Calculated properties

- Sn$_{3}$VO$_{5}$ (space group P2$_{1}$/c): DFT-r2SCAN volume 15.9 Å³ per atom
- ferric oxide (space group Cmc2$_{1}$): DFT-HSE06 net moment 0.00 μB per atom [measured: Fe2O3 (γ (maghemite)): saturation moment per atom 0.478 μB]
- Zr$_{2}$TiN$_{2}$ (20-1) (space group C2/m): DFT-r2SCAN surface energy 1.70 J/m²
- Ag3ZnO2 (space group Pmm2): DFT-r2SCAN computed band gap 0.00 eV
- Sr3Y2P4 (space group Pmc21): DFT-r2SCAN density 3.84 g/cm³, energy above competing phases 44 meV/atom, cohesive energy 4.51 eV/atom, states at Fermi level 0.05 per eV per atom
- Cu$_{5}$Te$_{2}$F (space group P321): r²SCAN+rVV10 energy of formation -0.37 eV per atom
- Nd2MgSnO6 (space group P21/c): DFT-r2SCAN bulk modulus 157 GPa
- RuAl$_{2}$Sn$_{4}$ (space group Cmcm): DFT-r2SCAN energy of formation 0.04 eV per atom
- Ba$_{4}$Au$_{2}$BiSb (space group P4/mmm): r²SCAN+rVV10 energy of formation -1.06 eV per atom
- LuCoC (102) (space group P4$_{2}$/mmc): DFT-PBEsol work function 3.76 eV
- Na2HgO2 (space group I4/mmm), (110) surface: DFT-r2SCAN ionization potential 4.97 eV
- Cu$_{3}$FeGaRh$_{3}$O$_{9}$ (space group P3m1): r²SCAN+U bulk modulus 190 GPa